r2SCAN+rVV10 run on ClF3 on clean Ta(110), coverage 0.81 per nm², reacted: split into Cl (on Ta) and 3 × F (on Ta), 3 Cl-F bonds opened finished: min. d(Cl–Ta), adsorbate Cl to surface Ta = 2.57 Å, min. d(F–Ta), adsorbate F to surface Ta = 2.18 Å